Simulation summary

half-Heusler ZrRuSb, (110) surface, 6.6 Å thick film / PBEsol / density of states within about 0.2 eV of the Fermi level 1.210 states/eV per atom